| Compound | Symmetry | Method | Density of electronic states at ε$_F$ [per eV per atom] |
|---|---|---|---|
| Zr$_4$PdZn | P4/mmm | r²SCAN | 0.66 |
| TiMnCu$_4$Al$_2$ | P4/mmm | r²SCAN | 0.37 |
| Hf2V3Pt | R-3m | r²SCAN | 0.81 |
| YAuGa$_3$ | I$\bar{4}$m2 | r²SCAN | 0.18 |
| Y4AsS3 | I4/mmm | r²SCAN | 0.41 |
| La$_6$Pd$_{13}$Cd$_4$ | Im$\bar{3}$m | r²SCAN | 0.32 |
| Sr3Ag3Sn | C2/m | r²SCAN | 0.44 |
| Cu3Zn2 | R-3m | r²SCAN | 0.27 |
| La$_3$CoSn$_3$ | C2/m | r²SCAN | 0.36 |
| Sc$_3$Ru$_2$Cu | Cmmm | r²SCAN | 0.41 |
| Zn2Sn | Imm2 | r²SCAN | 0.27 |
| BaPd$_6$Sb$_4$ | P$\bar{6}$m2 | r²SCAN | 0.42 |
| Ta$_2$Pd$_9$Ga | P4/mmm | r²SCAN | 0.61 |
| Nb$_6$Si$_5$ | Ibam | r²SCAN | 0.51 |
| Y$_3$SeS$_2$ | Immm | r²SCAN | 0.46 |
| Cu$_2$Au$_4$Al$_3$ | C2/c | r²SCAN | 0.27 |
| Y$_6$Ru$_2$Ag | Immm | r²SCAN | 0.86 |
| La$_3$GdO | Pm$\bar{3}$m | r²SCAN+rVV10 | 0.78 |
| SrIr$_2$Zn$_9$ | I4$_1$/amd | r²SCAN | 0.37 |
| Y$_2$Au$_4$Zn | C2/m | r²SCAN | 0.41 |
| SrPd$_4$Ag$_2$ | I4/mmm | r²SCAN | 0.30 |
| HfPt$_4$Cu$_3$ | I4/mmm | r²SCAN | 0.40 |
| Mn$_2$RuTe$_6$ | P$\bar{3}$1m | r²SCAN+rVV10 | 0.55 |
| CaCoRhGe$_2$ | I$\bar{4}$m2 | r²SCAN | 0.31 |
| Hf$_4$CoGa$_3$ | Pmm2 | r²SCAN | 0.53 |
| EuNiIn$_4$ | Cmcm | r²SCAN | 0.39 |
| Zr6VAs2 | P-62m | r²SCAN | 0.77 |
| Sc2Ni2Au | P4/mbm | r²SCAN | 0.72 |
| HfTi$_4$Zn | P4/mmm | r²SCAN | 1.19 |
| Ni$_6$AlGe | P4/mmm | r²SCAN | 0.65 |
| Ba$_3$Mg$_2$In | Cmmm | r²SCAN | 0.75 |
| Ni$_2$InSe$_3$ | P$\bar{3}$m1 | r²SCAN | 0.31 |